DFT results

With DFT-r2SCAN, we obtain for interstitial ruthenium (Ruᵢ) diffusion in hexagonal La₂O₃ (space group P-3m1, No. 164) (path: the lowest for long-range travel within one plane, charge +1) (remark: the supercell may bias an open shell's anisotropy; not checked against measurements) a biaxial strain sensitivity of the activation energy for migration, (001) plane, tension positive of -49 meV/%, a smallest signed change in migration barrier per unit tensile strain over all orientations, uniaxial stress along [100] of -70 meV/% and a largest (most positive) strain coefficient of the migration energy among orientations, under uniaxial tension along [100] of 30 meV/%.
Calculations on interstitial cobalt (Coᵢ) diffusion in 4H-SiC (space group P6₃mc, No. 186) (path: the lowest for long-range travel within one plane, charge 0) with DFT-PBEsol (remark: the supercell may bias an open shell's anisotropy; not checked against measurements) yield a biaxial strain sensitivity of the activation energy for migration, (001) plane, tension positive of -172 meV/%, a smallest signed change in migration barrier per unit tensile strain over all orientations, uniaxial stress along [100] of -117 meV/% and a largest (most positive) strain coefficient of the migration energy among orientations, under uniaxial tension along [100] of -4 meV/%.
With DFT-HSE06, we obtain for interstitial manganese (Mnᵢ) diffusion in ordered Hf₀.₅Zr₀.₅O₂ (space group Pc, No. 7) (an ordered alloy, path: the lowest for long-range travel along one line, charge +3) (remark: a rival form or path lies close; the supercell may bias an open shell's anisotropy; not checked against measurements) a biaxial strain sensitivity of the activation energy for migration, (001) plane, tension positive of -34 meV/% and a strain coefficient of the migration energy under uniaxial tension along [100] of -43 meV/%.
Calculations on interstitial chromium (Crᵢ) diffusion in quartz (SiO₂) (space group P3₂21, No. 154) (path: the lowest for long-range travel along one line, charge +2) with DFT-HSE06 (remark: the supercell may bias an open shell's anisotropy; not checked against measurements) yield a biaxial strain sensitivity of the activation energy for migration, (001) plane, tension positive of -25 meV/%, a smallest signed change in migration barrier per unit tensile strain over all orientations, uniaxial stress along [100] of -27 meV/% and a largest (most positive) strain coefficient of the migration energy among orientations, under uniaxial tension along [100] of -4 meV/%.
With DFT-r2SCAN, we obtain for N migration by the interstitial mechanism in MgO (space group Fm-3m) (path: the lowest for long-range travel, charge +1) (remark: the supercell may bias an open shell's anisotropy; not checked against measurements) a biaxial strain sensitivity of the activation energy for migration, (001) plane, tension positive, signed minimum over orientations of -109 meV/%, a strain derivative of the migration barrier for biaxial strain in the (001) plane (tensile positive), maximum over orientations of 54 meV/%, a smallest signed change in migration barrier per unit tensile strain over all orientations, uniaxial stress along [110] of -111 meV/% and a largest (most positive) strain coefficient of the migration energy among orientations, under uniaxial tension along [110] of 26 meV/%.
With DFT-r2SCAN, we obtain for interstitial manganese (Mnᵢ) diffusion in bixbyite In₂O₃ (space group Ia-3, No. 206) (path: the lowest for long-range travel, charge +3) (remark: depends on the cell's size; a rival form or path lies close; the supercell may bias an open shell's anisotropy; not checked against measurements) a biaxial strain sensitivity of the activation energy for migration, (001) plane, tension positive, signed minimum over orientations of -67 meV/%, a strain derivative of the migration barrier for biaxial strain in the (001) plane (tensile positive), maximum over orientations of -44 meV/%, a smallest signed change in migration barrier per unit tensile strain over all orientations, uniaxial stress along [110] of -33 meV/% and a largest (most positive) strain coefficient of the migration energy among orientations, under uniaxial tension along [110] of 3 meV/%.
With DFT-PBEsol, we obtain for interstitial copper (Cuᵢ) diffusion in zircon-type HfSiO₄ (path: the lowest for long-range travel along one line, charge +2) (remark: the supercell may bias an open shell's anisotropy; not checked against measurements) a biaxial strain sensitivity of the activation energy for migration, (001) plane, tension positive of -21 meV/% and a strain coefficient of the migration energy under uniaxial tension along [100] of -10 meV/%.
Calculations on interstitial nickel (Niᵢ) diffusion in polar orthorhombic HfO₂ (space group Pca2₁, No. 29) (path: the lowest for long-range travel along one line, charge +2) with DFT-HSE06 (remark: the supercell may bias an open shell's anisotropy; not checked against measurements) yield a biaxial strain sensitivity of the activation energy for migration, (001) plane, tension positive of 16 meV/% and a strain coefficient of the migration energy under uniaxial tension along [100] of -1 meV/%.
Calculations on interstitial chromium (Crᵢ) diffusion in Al1 N1 (path: the lowest for long-range travel within one plane, charge +3) with DFT-r2SCAN (remark: a rival form or path lies close; the supercell may bias an open shell's anisotropy; not checked against measurements) yield a biaxial strain sensitivity of the activation energy for migration, (001) plane, tension positive of -43 meV/%, a smallest signed change in migration barrier per unit tensile strain over all orientations, uniaxial stress along [100] of -99 meV/% and a largest (most positive) strain coefficient of the migration energy among orientations, under uniaxial tension along [100] of 33 meV/%.
With DFT-HSE06, we obtain for interstitial cobalt (Coᵢ) diffusion in anatase TiO₂ (space group I4₁/amd, No. 141) (path: the lowest for long-range travel, charge +3) (remark: a rival form or path lies close; the supercell may bias an open shell's anisotropy; not checked against measurements) a biaxial strain sensitivity of the activation energy for migration, (001) plane, tension positive of -13 meV/%, a smallest signed change in migration barrier per unit tensile strain over all orientations, uniaxial stress along [100] of -46 meV/% and a largest (most positive) strain coefficient of the migration energy among orientations, under uniaxial tension along [100] of 36 meV/%.
With DFT-r2SCAN, we obtain for Sb migration by the vacancy mechanism in diamond cubic Si (space group Fd-3m) (path: the lowest for long-range travel, on Si's site, paired with a vacancy of Si, charge +1) (remark: a rival form or path lies close; this method missed its lab check) a biaxial strain sensitivity of the activation energy for migration, (001) plane, tension positive, signed minimum over orientations of -83 meV/%, a strain derivative of the migration barrier for biaxial strain in the (001) plane (tensile positive), maximum over orientations of 64 meV/%, a smallest signed change in migration barrier per unit tensile strain over all orientations, uniaxial stress along [110] of -40 meV/% and a largest (most positive) strain coefficient of the migration energy among orientations, under uniaxial tension along [110] of 73 meV/%.
Calculations on Mn migration by the interstitial mechanism in Si2N2O (space group Cmc21) (path: the lowest for long-range travel along one line, charge +2) with DFT-PBEsol (remark: the supercell may bias an open shell's anisotropy; not checked against measurements) yield a biaxial strain sensitivity of the activation energy for migration, (001) plane, tension positive of -115 meV/% and a strain coefficient of the migration energy under uniaxial tension along [100] of 17 meV/%.
With DFT-PBEsol, we obtain for interstitial iron (Feᵢ) diffusion in beta-Si₃N₄ (space group P6₃/m, No. 176) (path: the lowest for long-range travel along one line, charge 0) (remark: the supercell may bias an open shell's anisotropy; not checked against measurements) a biaxial strain sensitivity of the activation energy for migration, (001) plane, tension positive of -103 meV/%, a smallest signed change in migration barrier per unit tensile strain over all orientations, uniaxial stress along [100] of -70 meV/% and a largest (most positive) strain coefficient of the migration energy among orientations, under uniaxial tension along [100] of 8 meV/%.
Calculations on interstitial nickel (Niᵢ) diffusion in monoclinic Ga₂O₃ (path: the lowest for long-range travel along one line, charge +1) with DFT-PBEsol (remark: a rival form or path lies close; the supercell may bias an open shell's anisotropy; not checked against measurements) yield a biaxial strain sensitivity of the activation energy for migration, (001) plane, tension positive of 6 meV/% and a strain coefficient of the migration energy under uniaxial tension along [100] of -5 meV/%.